First-principles data

crystal & system & method & remark & binding energy of F relative to an interstitial F 8.9 Å into the GaAs, EF at the VBM of GaAs (positive = bound) [eV] \\
\hline
As dangling bond (backed by two Ga and one As) with added F near the interface of Al2O3 on As-terminated GaAs(001) & 1.2 Å into the GaAs from interface 2, the lower As-terminated (001) face of GaAs against Al2O3 & HSE & one site in one model; the site was built around H, so may be tight; a lower structure may be missing; the passivant doesn't stay bonded at the defect; the defect moves or rebonds away from this site; not checked against measurements & 1.61 \\